* hexagonal PdPt9(10-11) in P-6m2, #187: DFT-r2SCAN γ_surf 1.78 J/m2
* monoclinic Fe2VO4 in P2_1/m, #11: r²SCAN+U computed band gap 0.71 eV
* tetragonal ZnSnO in I4/mmm, #139: r²SCAN+rVV10 volumetric mass density 6.74 g/cm^3, formation energy with respect to competing phases 259 meV per atom, crystal binding energy relative to isolated atoms 3.52 eV/atom, N(E_F) 0.24 per eV per atom
* orthorhombic Ti3SiO in Cmcm, #63: DFT-r2SCAN mean atomic volume 13.0 Å3/atom
* monoclinic Cr2Sn2S5 in P2/c, #13: r²SCAN+rVV10 computed minimum direct energy gap 0.86 eV
* orthorhombic CaZnHf2N4 in Cmcm, #63: DFT-r2SCAN volumetric mass density 8.61 g/cm^3, formation energy with respect to competing phases 57 meV per atom, crystal binding energy relative to isolated atoms 5.87 eV/atom
* orthorhombic CdZn4O5 in Cmc2_1, #36: PET-MAD, harmonic, on a structure that the potential relaxed and DFT didn't frequency of the softest zone-centre optic mode with a machine-learning interatomic potential (negative when imaginary) 12 cm^-1, MLIP highest zone-center phonon frequency without the non-analytical correction 584 cm^-1, MLIP-predicted frequency of the softest cell-doubling mode (negative for an unstable mode) 6 cm^-1, frequency of the most unstable phonon mode with a machine-learned interatomic potential (negative, or 0 if all modes are stable) 0 cm^-1, maximum phonon frequency (machine-learning potential) 584 cm^-1, average phonon frequency from a machine-learning interatomic potential 302 cm^-1
* hexagonal Rb3SeS2 in P-62m, #189: G₀W₀@HSE06 lowest direct QP gap from one-shot GW starting from HSE06 3.96 eV, E_g^dir − E_g (HSE06+G0W0) 0.24 eV
* monoclinic SrMnRuO5 in C2, #5: DFT-r2SCAN computed band gap 0.86 eV
* orthorhombic CsSrI3 in Pnma, #62: DFT-r2SCAN mean atomic volume 50.5 Å3/atom
* monoclinic CsFeO2 in C2, #5: r²SCAN+U enthalpy of formation -1.60 eV/atom
* Sc2MgFe in I4/mmm: DFT-r2SCAN net magnetic moment μ 0.34 μB per atom